Task: estimate the transition-state theory on r2SCAN+rVV10 result for the reaction Hf(MeCp)2Me(OMe) → Hf(MeCp)2(OMe)* + Me* (Hf(MeCp)2Me(OMe) = methoxo(methyl)bis(methylcyclopentadienyl)hafnium) on pristine W(110) (A = 1.13 nm², P = 10 Pa) (remark: this method missed its lab check on sticking probabilities; a lower path may exist; crowded by its periodic images; the adsorbed molecule has a nearly broken bond; the saddle may be that of another motion).
Answer: log10 of the net rate per site in s⁻¹, ignoring competing reactions (150 °C) 4.1, log10 of the net rate per site in s⁻¹, ignoring competing reactions (250 °C) 4.1, log10 of the net rate per site in s⁻¹, ignoring competing reactions (350 °C) 4.0 and log10 of the net rate per site in s⁻¹, ignoring competing reactions (450 °C) 4.0

Task: estimate the r2SCAN result for hydrogen interstitial close to the amorphous Hf0.5Zr0.5O2/amorphous SiO2 interface (within amorphous Hf0.5Zr0.5O2, 4.5 Å off interface 1, attached to 1 O in charge state q = +2, to 1 Hf and 1 Zr in charge state q = -2) (remark: one site in one model; one charge is only metastable; the glass itself may hold the carrier; the same calculation in HSE06 missed its lab check).
Answer: transition level above valence band of amorphous Hf0.5Zr0.5O2 (+2/+1) -0.32 eV

Q: What does CCSD(T)//ωB97X-D3(BJ) give for the gas-phase dissociative ionization e⁻ + AlCl2(OH) → AlCl(OH)⁺ + Cl + 2 e⁻ (remark: not checked against measurements)?
A: The thermochemical threshold energy at 0 K is 12.58 eV.

Q: What does transition-state theory on ωB97M-V//r2SCAN+rVV10 give for HfI4 adsorbed on a-Ta2O5 with a surface OH coverage of 4.7 per nm² (in-plane cell area 1.27 nm²) (remark: not checked against measurements; includes a surface proton's move; one patch of a glass that a learned potential made; the slab has a lower form)?
A: The Arrhenius activation energy of molecular desorption (250 °C) is 2.66 eV, the log10 of the rate constant of molecular desorption in s⁻¹ (150 °C) is -13.7, the log10 of the rate constant of molecular desorption in s⁻¹ (250 °C) is -7.6, the log10 of the rate constant of molecular desorption in s⁻¹ (350 °C) is -3.6 and the log10 of the rate constant of molecular desorption in s⁻¹ (450 °C) is -0.6.

Q: What does r2SCAN+rVV10//rev-vdW-DF2 give for the reaction CH3CO* → CH3* + CO* on Mo(321) (remark: not checked against measurements)?
A: The reaction energy (each species adsorbed separately) is -0.48 eV.

Task: estimate the ωB97M-V/SMD//B3LYP-D4 result for the first intermediate in the aqueous cleavage of the Si-O bond of Si(CH2SiH3)(OH)2-OSiH3 (a cluster model of a low-k film or a silane's monolayer) by HF (3 further explicit waters, etchant at 1 mol/L, associative path; at this point: adduct).
Answer: Si-O Wiberg bond order (bond to the leaving group) 0.56, intrinsic atomic orbital charge on the central Si 1.80 e, intrinsic atomic orbital charge on the leaving O -1.05 e and Si-F Wiberg bond order (new bond) 0.42

Task: estimate the r2SCAN+rVV10 result for the reaction Ru(tmm)(CO)3 → Ru(tmm)(CO)2* + CO (Ru(tmm)(CO)3 = tricarbonyl(trimethylenemethane)ruthenium) on amorphous WO3 with 4.1 OH per nm² (a model of tungsten's native oxide) (1.46 nm² cell) (remark: not checked against measurements; one patch of a glass that a learned potential made).
Answer: reaction energy (from the separated reactants to the adsorbed products) 0.60 eV, reaction energy (from the separated reactants to the separated products) 0.75 eV and desorption energy of the gaseous product 0.15 eV

Task: estimate the scalar-relativistic LDA result for an isolated Lu⁰–Bi⁰ atom pair (state: lowest found, energy reference: free atoms) (remark: not checked against measurements).
Answer: interaction energy (0.45 Å apart) 7777.0 eV, interaction energy (0.5 Å apart) 5436.4 eV, interaction energy (0.6 Å apart) 2785.4 eV, interaction energy (0.7 Å apart) 1542.9 eV, interaction energy (0.8 Å apart) 894.1 eV and interaction energy (0.9 Å apart) 537.9 eV

Task: estimate the r2SCAN+rVV10 result for CF2 on a Ge(100)-(2×1) slab whose dimers each hold one OH and one H, with all OH on the same side of the row (molecularly adsorbed at 0.78 per nm²) (remark: not checked against measurements; at best metastable, as a reacted form is lower in r2SCAN+rVV10).
Answer: adsorption energy (negative if bound) -0.47 eV

Q: What does rev-vdW-DF2 give for Sc2C3 in I-43d, No. 220 (remark: has imaginary modes)?
A: The shortest C-C distance is 1.333 Å, the shortest C-Sc distance is 2.330 Å and the shortest Sc-Sc distance is 3.157 Å.

Task: estimate the CCSD(T)//ωB97X-D3(BJ) result for e + AsHF → F + AsH+ + 2e (dissociative ionization, gas phase) (remark: not checked against measurements).
Answer: thermochemical threshold energy at 0 K 13.73 eV

Q: What does scalar-relativistic LDA give for an isolated Pd⁰–Hf⁰ atom pair (state: lowest found, energy reference: free atoms) (remark: not checked against measurements; lacks spin-orbit coupling, which matters here)?
A: The interaction energy (1.8 Å apart) is -0.943 eV, the interaction energy (2 Å apart) is -3.746 eV and the interaction energy (2.2 Å apart) is -4.432 eV.

Q: What does a collision-limit estimate on ωB97M-V//PBE0-D3(BJ) give for the gas-phase reaction Hf(NMe2)3(SMe) → Hf(NMe2)3 + SMe (remark: not checked against measurements)?
A: The log10 of an upper bound on the high-pressure rate constant in s⁻¹ (200 °C) is -25.1, the log10 of an upper bound on the high-pressure rate constant in s⁻¹ (300 °C) is -17.5 and the log10 of an upper bound on the high-pressure rate constant in s⁻¹ (400 °C) is -12.1.

Task: estimate the detailed balance with unit sticking on optB88-vdW//rev-vdW-DF2 result for SiH3N(CH3)2 adsorbed on Co/Si-terminated CoSi(100) (remark: the same calculation in rev-vdW-DF2 missed its lab check on binding energies; some starts fell apart, so it may be short-lived).
Answer: log10 of the desorption rate constant in s⁻¹ (200 °C) -1.9, log10 of the desorption rate constant in s⁻¹ (300 °C) 1.6 and log10 of the desorption rate constant in s⁻¹ (400 °C) 4.0

Q: What does r2SCAN on HSE06 geometries give for a defect pair of a N monovacancy and a P dopant on a Si site in beta-trisilicon tetranitride (charge -1, spin 1/2, on the N site with 3 Si at a mean 1.74 Å, about C1 symmetry, nucleus: Si with 3 N at 1.78 to 1.83 Å, 2.82 Å from the atom with the most spin) (remark: this charge is never the stable one)?
A: The net spin on the atom (in its Voronoi cell) is 0.201 electrons.

Task: estimate the PBE0-D3(BJ)//ωB97X-D3(BJ) result for gaseous Si(nPr)Cl2 (name: dichloro(propyl)silicon) (remark: this method's mean absolute error is over its lab check's limit).
Answer: adiabatic electron affinity 2.07 eV